Simulation summary

crystal  space group  theory  lowest zone-centre optic mode frequency (negative when imaginary) [1/cm]
MgCd2SeSTe  Cm  DFT-HSE06  48.88